An Y_Al center in aluminum (Fm3̄m) was studied in r2SCAN, where its Y site moment, m(Y) equals 0 μ_B, its V_rel equals 18.2 Å³ and its shortest Y-Al interatomic distance equals 2.93 Å.